Calculated properties

- Y<sub>5</sub>NiS<sub>4</sub> in C2/m: r2SCAN imaginary part of the dielectric constant due to interband transitions at 3 eV 5.4, imaginary part of the dielectric constant due to interband transitions at 5 eV 5.5
- Zr<sub>3</sub>Te in P4/mmm: r2SCAN imaginary part of the dielectric constant due to interband transitions at 0.5 eV 36, imaginary part of the dielectric constant due to interband transitions at 0.75 eV 36, imaginary part of the dielectric constant due to interband transitions at 1 eV 34, imaginary part of the dielectric constant due to interband transitions at 1.25 eV 30, imaginary part of the dielectric constant due to interband transitions at 1.5 eV 24, imaginary part of the dielectric constant due to interband transitions at 2 eV 20
- BaNi5Sb2 in Immm: r2SCAN imaginary part of the dielectric constant due to interband transitions at 3 eV 7.4, imaginary part of the dielectric constant due to interband transitions at 5 eV 8.4
- Pt<sub>2</sub>CrAl in P4/mmm: r2SCAN imaginary part of the dielectric constant due to interband transitions at 0.5 eV 54, imaginary part of the dielectric constant due to interband transitions at 0.75 eV 47, imaginary part of the dielectric constant due to interband transitions at 1 eV 42, imaginary part of the dielectric constant due to interband transitions at 1.25 eV 49, imaginary part of the dielectric constant due to interband transitions at 1.5 eV 35, imaginary part of the dielectric constant due to interband transitions at 2 eV 29
- Ca<sub>2</sub>PdZn<sub>2</sub> in C2/c: r2SCAN imaginary part of the dielectric constant due to interband transitions at 3 eV 5.6, imaginary part of the dielectric constant due to interband transitions at 5 eV 4.1
- ordered Ta<sub>1.5</sub>Nb<sub>0.5</sub>Se in P4mm: r2SCAN+rVV10 imaginary part of the dielectric constant due to interband transitions at 3 eV 12, imaginary part of the dielectric constant due to interband transitions at 5 eV 10
- Ca<sub>2</sub>Cu<sub>2</sub>In in C2/c: r2SCAN imaginary part of the dielectric constant due to interband transitions at 3 eV 4.9, imaginary part of the dielectric constant due to interband transitions at 5 eV 5.2
- Ba<sub>2</sub>MgIn<sub>4</sub>Sn<sub>3</sub> in P-4m2: r2SCAN imaginary part of the dielectric constant due to interband transitions at 0.5 eV 40, imaginary part of the dielectric constant due to interband transitions at 0.75 eV 34, imaginary part of the dielectric constant due to interband transitions at 1 eV 32, imaginary part of the dielectric constant due to interband transitions at 1.25 eV 33, imaginary part of the dielectric constant due to interband transitions at 1.5 eV 30, imaginary part of the dielectric constant due to interband transitions at 2 eV 23